crystal; space group; theory; remark; net magnetic moment [μB per atom]
Ti2MnFeRuCu; P4mm; r²SCAN; the magnetic order is undecided; 0.1